First-principles data

Calculations on Si substituting for Ga in Ti6Ga2C in Fm-3m (1 in 8) with optPBE-vdW yield a density of states N(E) averaged over approximately EF ± 0.4 eV of 1.079 states/eV per atom and a maximum site-projected spin moment of 0.186 Bohr magnetons. With DFT-HSE06, we obtain for Al substituting for Zn (site 1 of 3) in Sr2Pd3CuZn4 in P-4m2 (25% Al) a density of states N(E) averaged over approximately EF ± 0.4 eV of 0.335 states/eV per atom. With DFT-r2SCAN, we obtain for Ta substituting for Ti in TiCoSi in P-62m (1 in 9) a density of states N(E) averaged over approximately EF ± 0.4 eV of 0.636 states/eV per atom. Calculations on a neutral missing platinum atom (VPt) in Y4PtAl3 in Pmm2 (32-site supercell) with DFT-HSE06 yield a density of states N(E) averaged over approximately EF ± 0.4 eV of 0.638 states/eV per atom. Calculations on germanium replacing palladium (GePd) in Pd2B in Pnnm (1/16 substitution) with GAM yield a density of states N(E) averaged over approximately EF ± 0.4 eV of 0.254 states/eV per atom. Calculations on a neutral Sn-on-Pt antisite (site 2 of 4) in Zr2Pt9Sn in P4/mmm (24-atom cell) with DFT-PBEsol yield a density of states N(E) averaged over approximately EF ± 0.4 eV of 0.521 states/eV per atom. With DFT-r2SCAN, we obtain for a neutral Nb vacancy in TiNbC in R-3m (24-atom cell) a density of states N(E) averaged over approximately EF ± 0.4 eV of 0.608 states/eV per atom. With optB88-vdW, we obtain for Bi replacing Al in B2 RhAl in Pm-3m (1-in-16 replacement) a density of states N(E) averaged over approximately EF ± 0.4 eV of 0.497 states/eV per atom. With HSE03, we obtain for Ti5Ge2Si in Fmmm a density of states N(E) averaged over approximately EF ± 0.4 eV of 0.853 states/eV per atom. With r²SCAN+D4+SOC, we obtain for Au3Zn in P-6m2 (remark: doubtful) a density of states N(E) averaged over approximately EF ± 0.4 eV of 0.375 states/eV per atom. With mBEEF, we obtain for aluminum replacing indium (AlIn) in ZrIr2In in I4/mmm (1/8 substitution) a density of states N(E) averaged over approximately EF ± 0.4 eV of 0.244 states/eV per atom. Calculations on Ta5NbW6 in Immm with DFT-r2SCAN yield a density of states N(E) averaged over approximately EF ± 0.4 eV of 0.733 states/eV per atom.